* tetragonal Ta3Co2Cu (space group P4/mmm): r2SCAN electronic density of states near the Fermi level (within about 0.4 eV) 0.948 states/eV per atom